First-principles data

When N_O near the a-SiO2/a-InGaZnO4 interface (1.1 Å into the amorphous InGaZnO4 from interface 2) is calculated with HISS (remark: one site in one model; a metastable level in HSE06; the glass itself may hold the carrier; includes a wider rearrangement of the stack; the same calculation in HSE06 missed its lab check), the transition level above valence band of amorphous InGaZnO4 (+3/+2) is 0.32 eV.
When interstitial copper near the interface between amorphous Al2O3 and the underlying amorphous InGaZnO4 (1.2 Å into the amorphous InGaZnO4 from interface 1, bonded to 4 O at charge +3, bonded to 3 O at charge +1) is calculated with r2SCAN (remark: one site in one model; the glass itself may hold the carrier), the transition level above valence band of amorphous InGaZnO4 (+2/+1) is 1.12 eV.